DFT results

Mg₄Sn₂S₃Se₃ [Cm]
functional: HSE
enthalpy of formation: -1.04 eV per atom

InBP₂ [P3m1]
functional: r²SCAN
enthalpy of formation: 0.07 eV per atom

ordered ZnS₀.₂₅Se₀.₇₅ [P3m1]
functional: PET-OMat-S (machine-learned potential)
enthalpy of formation: -0.73 eV per atom

Co₂AgAl [P4/mmm]
functional: rev-vdW-DF2
remark: doubtful: it includes the strain energy of another functional's geometry
enthalpy of formation: 0.05 eV per atom

MgHfNbC [P2/m]
functional: optB88-vdW
remark: doubtful: it includes the strain energy of another functional's geometry
enthalpy of formation: -0.41 eV per atom

TaNi₆Cd [P4/mmm]
functional: LAK
remark: doubtful: it includes the strain energy of another functional's geometry
enthalpy of formation: -0.02 eV per atom

Ba2HfBiO6 [P-1]
functional: SevenNet-0 (machine-learned potential)
remark: doubtful
enthalpy of formation: -2.60 eV per atom

Lu6P3As2Bi [C2/m]
functional: r²SCAN
enthalpy of formation: -1.58 eV per atom

ordered Sn₀.₂₅Ge₀.₇₅S [Pmmm]
functional: mBEEF
remark: doubtful: it includes the strain energy of another functional's geometry
enthalpy of formation: -0.12 eV per atom

NbCu [P4/nmm]
functional: MS-B86bl
enthalpy of formation: 0.15 eV per atom

BaAl₂TiO₆ [R-3]
functional: MACE-MPA-0+D3(BJ) (machine-learned potential)
enthalpy of formation: -3.17 eV per atom

HfNb4 [C2/m]
functional: HSE
enthalpy of formation: 0.07 eV per atom

LiNiC₂O₆ [R-3]
functional: HSE
enthalpy of formation: -1.44 eV per atom

Ag₂ZnAsSeS₃ [Cm], Cm ordering, 50% unlike pairs
functional: PET-OMAD-S (machine-learned potential)
enthalpy of formation: -0.19 eV per atom

Sc5Hf3N8 [R-3m]
functional: r²SCAN
enthalpy of formation: -2.16 eV per atom

SrMgAuSi₂ [I-4m2]
functional: DFT-LDA
enthalpy of formation: -0.56 eV per atom

PbHgSeTe [P3m1]
functional: PBEsol+D3(BJ)
remark: doubtful: it includes the strain energy of another functional's geometry
enthalpy of formation: -0.04 eV per atom

LaCuSb [P6₃/mmc]
functional: r2SCAN+SOC
remark: doubtful: it includes the strain energy of another functional's geometry
enthalpy of formation: -0.93 eV per atom

PbSn₄Te₅ [I4/m]
functional: WC
remark: doubtful: it includes the strain energy of another functional's geometry
enthalpy of formation: -0.30 eV per atom

Sr6Pt2Au [P-31m]
functional: HSE
remark: doubtful: it includes the strain energy of another functional's geometry
enthalpy of formation: -0.63 eV per atom

BaPt₃Cu₂ [P6/mmm]
functional: PET-OMAD-S (machine-learned potential)
enthalpy of formation: -0.44 eV per atom

LiZr₃O₆ [Cm]
functional: SevenNet-l3i5 (machine-learned potential)
enthalpy of formation: -3.00 eV per atom

Bi₂AsS [R-3m]
functional: RPA@r2SCAN
enthalpy of formation: -0.08 eV per atom

Pt₂NiPdTe₈ [P-1]
functional: rVV10
enthalpy of formation: -0.29 eV per atom

ScAuHg [P4/mmm]
functional: GGA-PBEsol
enthalpy of formation: -0.61 eV per atom

Ta₄IrCu₃ [Pmmm]
functional: SevenNet-0 (machine-learned potential)
enthalpy of formation: -0.02 eV per atom

Nb₃Al₂Mo₃ [Immm]
functional: HSE
enthalpy of formation: -0.22 eV per atom

Ag₈Cu [P-3m1]
functional: vdW-DF-cx
remark: doubtful: it includes the strain energy of another functional's geometry
enthalpy of formation: 0.04 eV per atom

Ag₂PdAuSn₂ [P4/nmm]
functional: rMS-RPBEl
remark: doubtful: it includes the strain energy of another functional's geometry
enthalpy of formation: -0.21 eV per atom

LiAl₂TaO₆ [R-3]
functional: GGA-PBEsol
enthalpy of formation: -2.85 eV per atom

CaPdSe₂O₆ [C2/c]
functional: GGA-PBEsol
enthalpy of formation: -1.34 eV per atom

Ca₅Al₄Sn [P4/mmm]
functional: r²SCAN
enthalpy of formation: -0.30 eV per atom